DFT results

Formula	Symmetry	System	Method	Remark	Result
Ir(cyclo[C(CHCH3)CHCHCHCH])* → Ir* + cyclo[C(CHCH3)CHCHCHCH]* on the Ir(111) surface bearing 3.9 N per nm²	-	lateral cell area: 1.03 nm²	harmonic transition-state theory on rev-vdW-DF2	this method missed its lab check on clean surfaces' barriers; DFT didn't follow the whole path	log₁₀ of the forward rate constant kf (s⁻¹) at 200 °C -12.2; log₁₀ of the forward rate constant kf (s⁻¹) at 300 °C -7.9; log₁₀ of the forward rate constant kf (s⁻¹) at 400 °C -4.8; lg(k_rev/s⁻¹) at 300 °C, site-normalised, unit coverages -4.0
Ru substituted for Si at the (211) twin boundary of C11b-type WSi2	-	one solute per 0.85 nm² of GB, occupying the most loosely packed Si site	r2SCAN meta-GGA	not checked against measurements	segregation energy from substitutional solution in the WSi2 bulk (negative when the solute is bound) -2.31 eV
monoclinic hafnia	P21/c, #14	silver dopant on a hafnium site, charge -2, spin 1/2, about C1 symmetry, nucleus: Hf with 7 O at 1.97 to 2.25 Å, 3.82 Å from the atom with the most spin	HSE06 hybrid DFT	hardly checked against measurements for such a metal; the isotropic part lacks core polarization	A_iso(¹⁷⁷Hf) 6.22 MHz; ¹⁷⁷Hf anisotropic hyperfine parameter b (A∥ = a + 2b) 0.96 MHz
amorphous Ga2O3 (a-Ga2O3)	-	O atom (bonded to 3 Ga; 3.32 Å from the defect) at an O vacancy (charge +2; the missing O was bonded to 3 Ga; nearest metals Ga at 2.4 Å, Ga at 2.5 Å, Ga at 2.7 Å, Ga at 3.1 Å and Ga at 3.7 Å)	r2SCAN meta-GGA	not checked against measurements; a learned potential made the glass; includes a lasting rearrangement of the glass; without the cell's charged background, about 0.2 eV higher per unit of positive charge; with the core hole its sign may differ	O 1s binding energy shift without final-state effects, relative to the O average in the defect-free film -0.36 eV; initial-state O 1s core-level binding energy shift relative to the same atom in the defect-free structure -0.15 eV
H_i point defect near the interface of a-Y2O3 on a-SiO2	-	amorphous SiO2 layer, 2.0 Å away from interface 1, bonded to 1 oxygen when the charge is +1 and to 1 silicon when it is -1, Fermi level at the top of the valence band of amorphous Y2O3, with respect to H2 molecules	HISS	one site in one model; not checked against measurements	E_f (q = +1) -3.59 eV
amorphous Si40O40N18C10H14 cell representing SiOCN with 11 at.% H	-	reaction Si-N + H2S → Si-SH + H-N of one molecule with one Si-N bond, at one 1.72 Å bond picked for a low transition state, with the attacked Si bonded to 1 O and 3 N, and the leaving N to 1 H and 2 Si at angles of 116° and 116° to the bond, with the molecule beside it, before it reacts	r2SCAN+rVV10	the glass is a bond-switching model	distance between the attacked Si and the leaving N 1.73 Å; separation between the Si under attack and the incoming molecule's S 3.80 Å; separation of the migrating hydrogen from the molecule-derived sulfur 1.35 Å; leaving N–transferred H separation 2.31 Å
elementary step N2O* → N2* + O* on the Ru(0001) surface precovered by 1.9 chd nm⁻²	-	1.59 nm² cell, chd: 1,3-cyclohexadiene	r2SCAN+rVV10//rev-vdW-DF2	the same calculation in rev-vdW-DF2 missed its lab check on clean surfaces' barriers; the clean surface's value is doubtful; the clean surface's cell may differ in width	ETS(covered) − ETS(clean), both relative to the gas phase -0.06 eV
adsorbed Co monomer on compressively strained Ag(111) (3%, biaxial)	-	-	DFT (PBEsol)	not checked against measurements	adatom migration barrier for hopping in the most favorable direction 0.054 eV
C	Fd-3m	vacancy of C next to a vacancy of C, net spin 1 μB at charge +1 and 2 μB at charge 0	HISS	the spin is unsure; this method missed its lab check	(+1/0) donor level above the valence band 0.88 eV; (+1/0) donor level below the conduction band 5.14 eV
amorphous InGaZnO_x (In/Ga/Zn molar ratio 2/1/1)	-	O atom (bonded to 4 In; 3.34 Å from the defect) at an O vacancy (charge 0; the missing O was bonded to 1 In, 2 Ga and 1 Zn; nearest metals Ga at 1.6 Å, Ga at 1.6 Å, In at 2.2 Å, Zn at 2.4 Å and In at 3.7 Å)	r2SCAN meta-GGA	not checked against measurements; a learned potential made the glass; with the core hole its sign may differ	O 1s binding energy shift without final-state effects, relative to the O average in the defect-free film 0.30 eV; initial-state O 1s core-level binding energy shift relative to the same atom in the defect-free structure 0.04 eV
low-density non-crystalline InGaZnO4 (mass density 4.75 g/cm³)	-	O atom (neighbours In at 2.06 Å (which has 5 O), In at 2.09 Å (5 O), In at 2.13 Å (6 O)), 1 eV broadening applied, energies calibrated with the experimental ZnO peak, for defect-free quenched realization 3 after reorganising to a lower-energy structure	LAK with a full core hole on r2SCAN geometries	such values missed their lab check; a learned potential made the glass	E_onset (O K-edge, σ = 0.25 Mb) 531.01 eV; centre of gravity of the oxygen K-edge X-ray absorption spectrum over 528–548 eV 538.32 eV; energy position of peak 1 of 3 in the O K-edge X-ray absorption near-edge structure 533.5 eV; position of the 2nd of 3 oxygen K-edge absorption peaks 535.9 eV; O K-edge absorption peak energy (3rd of 3 peaks) 539.0 eV
reaction Ni(cyclo[CCHCHCHCH])(NO)* → Ni(NO)* + cyclo[CCHCHCHCH]* on Ni/Si-terminated NiSi(010) (axes b < a < c)	-	-	harmonic transition-state theory on rev-vdW-DF2	this method missed its lab check on barriers; an adsorbate's ring lies on the surface, and has nearly left its metal	log₁₀ of the forward rate constant kf (s⁻¹) at 200 °C 11.3; log₁₀ of the forward rate constant kf (s⁻¹) at 300 °C 11.5; log₁₀ of the forward rate constant kf (s⁻¹) at 400 °C 11.7
amorphous In-Ga oxide (In:Ga = 1:2)	-	O atom (bonded to 1 In and 2 Ga; 3.99 Å from the defect) at interstitial H (charge -1; as a hydroxyl; nearest metals Ga at 2.4 Å, Ga at 2.6 Å, In at 2.7 Å, Ga at 2.9 Å and In at 2.9 Å)	r2SCAN meta-GGA	not checked against measurements; a learned potential made the glass; metals trap two of the electrons, and in HSE06 such forms are almost never as stable as charge +1; includes a lasting rearrangement of the glass; without the cell's charged background, about 0.2 eV higher per unit of positive charge; with the core hole its sign may differ	O 1s binding energy shift without final-state effects, relative to the O average in the defect-free film 0.37 eV; initial-state O 1s core-level binding energy shift relative to the same atom in the defect-free structure 0.07 eV
amorphous oxide of In and Zn in the atomic ratio 5:1	-	O atom (neighbours In at 2.08 Å (which has 4 O), In at 2.20 Å (5 O), In at 2.23 Å (5 O), In at 2.23 Å (6 O); 2.69 Å from the defect) at an O vacancy holding one H (charge +1; as H on metal; the missing O was bonded to 2 In and 2 Zn; nearest metals Zn at 1.9 Å, In at 2.2 Å, In at 2.3 Å, Zn at 2.7 Å and In at 3.8 Å)	HSE06 ΔSCF on r2SCAN geometries	not checked against measurements; a learned potential made the glass; without the cell's charged background, about 0.2 eV higher per unit of positive charge	O 1s XPS binding energy shift vs. the mean over O atoms in the defect-free film 0.21 eV
θ-aluminum oxide	-	carbon in an interstitial position, minimum-energy geometry along the jump path	HSE06 hybrid DFT	not checked against measurements	lowest principal value of the elastic dipole tensor for q = -2, EF = E_VBM (positive = expansive) 13.8 eV; middle principal elastic dipole moment at charge -2, Fermi level at VBM (sign convention: positive expands the crystal) 17.3 eV; maximum principal elastic dipole, charge -2, EF − E_VBM = 0 (positive for expansion) 27.0 eV
a Si dangling bond (backed by three O) near the interface of SiO2 on Si(001) under 1.5% biaxial compression	-	3.6 Å into the amorphous SiO2 from interface 2, total charge 0, reaction: Si• + H2 → Si-H + H	r2SCAN + transition-state theory with a kT/h prefactor	one path at one site in one model; the same calculation in HSE06 missed its lab check	decadic logarithm of the forward rate constant in 1/s, corrected for zero-point energy, at 125 °C 8.6; decadic logarithm of the forward rate constant in 1/s, corrected for zero-point energy, at 400 °C 10.6
polar Pca2₁ Hf0.25Zr0.75O2 containing Mg on 6.25% of cation sites together with compensating O-site vacancies on 3.12% of O sites	-	unstressed, a single quasi-random Zr23Hf7Mg2O62 supercell, uniform P reversal in which polar and spacer layers trade places	r2SCAN meta-GGA	the same calculation in r2SCAN+rVV10 missed its lab check; real films switch at far lower fields	ideal coercive field from the steepest point of the switching energy profile, forward 8.3 MV/cm; Ec,int from the path's maximum slope, backward direction 4.0 MV/cm
the gas-phase protolysis IrCl(CO)3 + HI → IrI(CO)3 + HCl	-	-	transition-state theory with Eckart tunneling on r2SCAN-D4//ωB97X-D3(BJ)	the same calculation in ωB97M-V missed its lab check on rates	log₁₀ of the rate coefficient in cm³ molecule⁻¹ s⁻¹ at 100 °C in the high-pressure limit -14.3; log₁₀ of the rate coefficient in cm³ molecule⁻¹ s⁻¹ at 200 °C in the high-pressure limit -14.1; log₁₀ of the rate coefficient in cm³ molecule⁻¹ s⁻¹ at 300 °C in the high-pressure limit -14.0; log₁₀ of the rate coefficient in cm³ molecule⁻¹ s⁻¹ at 400 °C in the high-pressure limit -13.8
methyl-capped low-cristobalite SiO2(101) with 2.4 trimethylsiloxyl groups and 2.4 OH per nm²	-	etch step (*O)Si(CH3)3 + HF(g) + H2O(g) → *OH + H2O(g) + SiF(CH3)3(g) (HF breaking the last Si-O back bond, with H2O as the proton's relay), A = 1.63 nm² per surface cell	ωB97M-V//r2SCAN+rVV10	r2SCAN+rVV10 missed its lab check on barriers	Ea from the adsorbed state 1.71 eV; TS energy relative to separated reactants 0.38 eV; activation energy of the reverse reaction, measured from the adsorbed products 1.56 eV
amorphous oxide of In and Zn in the atomic ratio 1:1	-	O atom (bonded to 2 In and 2 Zn; 2.90 Å from the defect) at interstitial H (charge +1; as a hydroxyl; nearest metals Zn at 2.5 Å, Zn at 2.5 Å, Zn at 2.5 Å, In at 2.7 Å and In at 2.8 Å)	LAK on r2SCAN geometries	such values missed their lab check; a learned potential made the glass; includes a lasting rearrangement of the glass	electric quadrupole coupling constant C_Q of the O-17 nucleus 1.44 MHz
Si(111):H (1 H per top Si) + 2.6 HF/nm²	-	recoil ejection of Si2HF3 from the surface, one run with Si2HF3 recoiling as a unit at an initial 15.97 eV along the outward normal, bound to the surface by 2 Si–Si bonds, its Si starting 2.96 Å below the uppermost atom, 1.15 nm² supercell at 0 K	r2SCAN molecular dynamics	-	normal component of the Si2HF3 kinetic energy after 10.3 fs 15.28 eV; normal component of the Si2HF3 kinetic energy after 20.8 fs 13.76 eV; normal component of the Si2HF3 kinetic energy after 31.3 fs 12.12 eV; normal component of the Si2HF3 kinetic energy after 41.8 fs 10.61 eV; normal component of the Si2HF3 kinetic energy after 55.3 fs 9.13 eV; normal component of the Si2HF3 kinetic energy after 67.3 fs 8.35 eV
amorphous oxide of In and Zn in the atomic ratio 2:1	-	In atom (with a share of the trapped electrons; neighbours O at 2.15, 2.15, 2.19 and 2.59 Å; nearest metal In at 2.78 Å; 3.63 Å from the defect) at interstitial H (charge -1; as a hydroxyl; nearest metals Zn at 2.4 Å, In at 2.5 Å, Zn at 2.8 Å, Zn at 2.8 Å and Zn at 2.9 Å)	LAK ΔSCF on r2SCAN geometries	not checked against measurements; a learned potential made the glass; it may ionize in a larger cell; metals trap two of the electrons, and in HSE06 such forms are almost never as stable as charge +1; includes a lasting rearrangement of the glass; without the cell's charged background, about 0.2 eV higher per unit of positive charge	In 3d XPS binding energy shift vs. the mean over In atoms in the defect-free film -0.23 eV
atomic I adsorbed on Si-terminated NiSi2(111) precovered with 1.7 PF3 per nm²	-	1.15 nm² cell	rev-vdW-DF2	an adsorbed state may be short-lived	Bader charge on the adsorbate (net) -0.45 e; work-function difference between the surface with and without the adsorbate 0.19 eV; ω_max of the adsorbate (harmonic) 126 cm-1
MoI4(ads) → MoI3(ads) + I(ads) on MoSi2(112) (tetragonal, Si termination, Mo precoverage 19.4 nm⁻²)	-	lateral cell area: 1.24 nm²	RPBE//rev-vdW-DF2	the surface itself rearranges; the layer rearranges into a lower form than its reference; an adsorbed state may be short-lived; it may split as it lands; the barrier may be too high, as the path starts above the reactants' lowest state; only an estimate, as no saddle converged; further bonds break past the saddle	Ea from the adsorbed reactant 0.62 eV